First-principles data

RhAsSe (P213), at 5 GPa by DFT (r2SCAN) => average volume per atom 17 Å^3/atom
tetragonal CaMgTe₂ (P4/mmm, #123) by vdW-DF3-opt1 => Hill-averaged shear modulus G_H 28.30 GPa, Young's modulus (Voigt–Reuss–Hill average) 70.16 GPa, c11 81.65 GPa, c12 34.00 GPa, c13 19.11 GPa
monoclinic MgSe₂ (C2/m, #12) by DFT (PBEsol) (remark: without LO-TO splitting) => ω_max(Γ) 267 cm⁻¹
trigonal Nb₄CN (P3̄m1, #164) by DFT (r2SCAN) => computed energy band gap 0.0 eV
rhombohedral HfSnO₃ (R3m, #160) by mBEEF => average volume per atom 14 Å^3/atom
monoclinic Ga₃As₂Sb (Cm, #8) by DFT (PBEsol) => computed energy band gap 0.0 eV
orthorhombic InSBr (Pmn2₁, #31) by DFT (LDA) => average volume per atom 27 Å^3/atom
tetragonal ordered Mg₀.₅Cd₀.₅Te (P4̄m2, #115), 1.5 GPa by DFT (PBEsol) (remark: doubtful: two programs disagree under PBEsol) => lattice thermal conductivity (κ_xx + κ_yy + κ_zz)/3 at room temperature 3.450 W/(m K), lattice contribution to the thermal conductivity normal to the c axis at room temperature 3.522 W/(m K), isotopically pure lattice thermal conductivity κ_pure at room temperature, averaged over x, y and z 3.500 W/(m K)
hexagonal Ca₃As₂P (P6̄2m, #189), +1.5% [0001] uniaxial strain by DFT (PBEsol) => average volume per atom 25 Å^3/atom
orthorhombic Ir₅Ta (Cmmm, #65) by hybrid DFT (HSE06) => ΔH_f -0.5 eV/atom
hexagonal AlV₄TiC₂ (P6̄m2, #187) by optB86b-vdW (remark: doubtful: it includes the strain energy of another functional's geometry) => ΔH_f -0.4 eV/atom
MgZr3N (Pmmm), at 8 GPa by OFR2 => average volume per atom 18 Å^3/atom